First-principles data

trigonal NbWSSe<sub>3</sub> [P3m1], Bi<sub>Se</sub> center (site 1 of 3), 1 in 12
functional: LDA
near-Fermi-level density of states (DOS, window half-width ≈ 0.4 eV): 0.332 states/eV per atom